NiCsI₃ [No. 194], T = 300 K by r2SCAN+U+rVV10 -> median speed (heat carriers along the best direction) 1.4 km/s, median lifetime (heat carriers along the best direction) 3.2 ps
CrSbS₄ [No. 12], T = 600 K by r2SCAN+rVV10 -> median speed (heat carriers along the worst direction) 1.6 km/s, median lifetime (heat carriers along the worst direction) 41 ps
Mo₂Hg₂O₇ [No. 2], T = 300 K by r2SCAN -> median speed (heat carriers along the best direction) 1.8 km/s, median lifetime (heat carriers along the best direction) 7.1 ps
CuNaO₂ [No. 12], T = 600 K by r2SCAN -> median speed (heat carriers along the best direction) 4.4 km/s, median lifetime (heat carriers along the best direction) 1.8 ps
PtTe [No. 166], T = 600 K by r2SCAN+rVV10 -> median speed (heat carriers along the worst direction) 0.85 km/s, median lifetime (heat carriers along the worst direction) 44 ps
MgAg₂F₈ [No. 14], T = 600 K by r2SCAN -> median speed (heat carriers along the best direction) 1.5 km/s, median lifetime (heat carriers along the best direction) 2.3 ps
Cs2Al2O(PO4)2 [P-1], at 300 K by r2SCAN -> median speed (heat carriers along the worst direction) 1.5 km/s, median lifetime (heat carriers along the worst direction) 5.3 ps
SnNaN [No. 186], T = 300 K by r2SCAN+rVV10 -> median speed (heat carriers along the best direction) 2.3 km/s, median lifetime (heat carriers along the best direction) 13 ps
As2Te5 [C2/m], at 300 K by r2SCAN+rVV10 -> median speed (heat carriers along the worst direction) 0.71 km/s, median lifetime (heat carriers along the worst direction) 8.8 ps
SiS₂ [No. 14], T = 300 K by r2SCAN+rVV10 -> median speed (heat carriers along the best direction) 2.2 km/s, median lifetime (heat carriers along the best direction) 9.5 ps
Ti₂Ge₃Si [No. 51], T = 600 K by r2SCAN -> median speed (heat carriers along the worst direction) 2.7 km/s, median lifetime (heat carriers along the worst direction) 11 ps
Ca2Zn2As3 [C2/m], at 300 K by r2SCAN -> median speed (heat carriers along the worst direction) 1.6 km/s, median lifetime (heat carriers along the worst direction) 9.2 ps
Mo₂SeS₃ [No. 156], T = 300 K by r2SCAN+rVV10 -> median speed (heat carriers along the worst direction) 1.6 km/s, median lifetime (heat carriers along the worst direction) 96 ps
CaBiSbO6 [P-31c], at 300 K by r2SCAN -> median speed (heat carriers along the worst direction) 1.5 km/s, median lifetime (heat carriers along the worst direction) 20 ps
PbNiSe₂O₆ [No. 36], T = 300 K by r2SCAN+U -> median speed (heat carriers along the best direction) 1.4 km/s, median lifetime (heat carriers along the best direction) 3.1 ps
HgMgSe₂ [No. 156], T = 300 K by r2SCAN+rVV10 -> median speed (heat carriers along the best direction) 1.5 km/s, median lifetime (heat carriers along the best direction) 4.6 ps